DFT results

Crystal & System & Functional & Remark & Activation barrier (from the adsorbed state) [eV] & Transition-state energy (relative to the separated reactants) [eV] \\
\hline
non-crystalline SiO$_{2}$ with 4.1 surface OH groups per square nanometer & reaction O-H* + SiHCl3 → O-SiCl3* + H2, 1.45 nm² supercell & r2SCAN+rVV10 & this method missed its lab check on barriers; one patch of a glass that a learned potential made; the slab has a lower form & 1.21 & 0.58 \\
Si(100)-(2×1), with one H on each dimer atom & reaction Si-H* + Si3H8 → Si-SiH2(SiH3)* + SiH4, 1.18 nm² cell & optB88-vdW//r2SCAN+rVV10 & r2SCAN+rVV10 missed its lab check on barriers & 2.30 & 1.71 \\